Calculated properties

[r2SCAN+rVV10] HgWSe2 in P-6m2: bulk modulus = 44 GPa
[r2SCAN+rVV10] Ru2ZnSn intermetallic in P6_3/mmc, (10-11)-oriented surface: work function = 4.50 eV
[r2SCAN] BaSrSmGaS5 in Ima2: density = 4.64 g/cm³, energy above competing phases = 36 meV/atom
[r2SCAN] YHfGe (yttrium hafnium germanide) in P4/nmm: bulk modulus = 92 GPa
[HSE06] ZnCuAgSiS4 in Pc: energy of formation = -0.66 eV/atom
[r2SCAN] Fe7Co4Ga intermetallic in P-1: volume = 11.7 Å³/atom
[r2SCAN] Na3Mg2NbO6 (sodium magnesium niobium oxide) in C2/m, neutral Nb vacancy: change of the net moment by a vacancy = 5 μB
[r2SCAN+rVV10] ordered AlAs0.2P0.8 in Cmc2_1: shear modulus = 48 GPa, Young's modulus = 122 GPa
[r2SCAN] Sc2Hf5Nb3C10 in C2/m: energy of formation = -0.91 eV/atom
[PBEsol] Sr2Cu(AsO4)2 in C2/m: largest atomic moment = 0.57 μB, magnetisation = 0.00 T, lead of parallel spins over the best other order = -32 meV per magnetic atom
[r2SCAN+rVV10] Ru4TiBa6CsO18 in P-3m1: energy of formation = -2.34 eV/atom
[r2SCAN+rVV10] Li2MgSn2Se4 (lithium magnesium tin selenide) in R3m: binding energy of a hydrogen-like donor = 0.6 meV, orbital radius of a hydrogen-like donor = 157.1 Å, static permittivity that screens a point charge = 74.2
[r2SCAN+rVV10] Rb4Hf5O12 (rubidium hafnium oxide) in R-3: energy of formation = -3.20 eV/atom
[r2SCAN+rVV10] Pb2MoO4(SO4) in I-4: density = 6.63 g/cm³, energy above competing phases = 27 meV/atom, cohesive energy = 4.97 eV/atom
[RPBE against the same mixture relaxed again] Zr36Ni11N12Po in Pmm2, compare: mixture: energy in RPBE above the mixture of its competing phases = 26 meV per atom
[r2SCAN+rVV10] Ba3Ge4Se in I4/mcm: density = 5.27 g/cm³, energy above competing phases = -23 meV/atom, cohesive energy = 4.31 eV/atom